[PBEsol] Al5 cluster adsorbed on clean RuAl(110), minimum-energy surface-parallel geometry: shortest Al-Al distance within the cluster = 2.61 Å, shortest distance to a surface Ru atom = 2.38 Å, net Bader charge on the cluster = 4.39 e, net Hirshfeld spin moment on the cluster = 0.0 μB, adhesion energy against the free cluster frozen in this shape (positive if bound) = 15.23 eV
[r²SCAN+rVV10] a 2-atom Al cluster on bare C54-TiSi2(001), lowest flat-lying form (remark: the thin slab distorts; the surface is metastable, as it has a lower form): shortest Al-Al distance within the cluster = 2.62 Å, shortest distance to a surface Si atom = 2.44 Å, net Hirshfeld spin moment on the cluster = 0.0 μB, adhesion energy against the free cluster frozen in this shape (positive if bound) = 5.74 eV
[r²SCAN+rVV10] monolayer MoSe2 with an adsorbed Al_2 cluster, minimum-energy surface-parallel geometry: shortest Al-Al distance within the cluster = 2.73 Å, shortest distance to a surface Se atom = 2.61 Å, net Bader charge on the cluster = 1.28 e, net Hirshfeld spin moment on the cluster = 0.0 μB, adhesion energy against the free cluster frozen in this shape (positive if bound) = 1.53 eV